DFT results

Calculations on Ir on the Ge site (Ir_Ge) in triclinic Ge4SeS3 (P-1) (ordered alloy, Wyckoff position 2i with 2 S and 1 Se neighbors at an average distance of 2.48 Å) with r²SCAN+rVV10 yield a distance from the Ir atom to its nearest neighbour, S (charge -2) of 2.32 Å, a displacement of the Ir atom from the lattice site (charge -2) of 0.91 Å, a distance from the Ir atom to its nearest neighbour, S (charge -3) of 2.33 Å and a displacement of the Ir atom from the lattice site (charge -3) of 0.93 Å.

Calculations on Ir on the Hf site (Ir_Hf) in 1T-hafnium disulfide with r²SCAN+rVV10 yield a distance from the Ir atom to its nearest neighbour, S (charge 0) of 2.41 Å, a displacement of the Ir atom from the lattice site (charge 0) of 0.02 Å, a distance from the Ir atom to its nearest neighbour, S (charge -1) of 2.45 Å and a displacement of the Ir atom from the lattice site (charge -1) of 0.03 Å.